First-principles data

SevenNet-l3i5 (machine-learned potential) gives intermetallic MnFeCo2Ni6 (No. 6) a K0 of 186 GPa. HSE12s predicts that La2Rh2Ag (P2/m) (+2.4% biaxial strain in the (001) plane) has a near-Fermi-level density of states (DOS, window half-width ≈ 0.2 eV) of 0.487 states/eV per atom.